L12 Mg3In in Pm-3m by GGA-PBE → mean density of states in a window of roughly ±0.2 eV centred on E_F 0.410 states/eV per atom, polycrystalline shear modulus in the Voigt-Reuss-Hill approximation 18.54 GPa, E_Hill 48.03 GPa, single-crystal elastic constant C11 62.86 GPa, single-crystal elastic constant C12 27.27 GPa, single-crystal elastic constant C44 19.05 GPa
InPd2Sb in Pmma, (010)-plane biaxial strain: -2% by GGA-PBE → mean density of states in a window of roughly ±0.2 eV centred on E_F 0.407 states/eV per atom, strain energy 6.449 meV atom⁻¹, mean in-plane normal stress in the tension-positive convention -2.558 GPa
Ga2InN6Y3 in P3m1 by optB88-vdW → conduction-band effective mass 0.19 m₀
MnTe in P63/mmc, under 0.5 GPa pressure by vdW-DF → theoretical band-gap energy 0.0 eV [experimental value: MnTe (NiAs type, P63/mmc) at ambient pressure: band gap = 1.3 eV (bulk crystal)]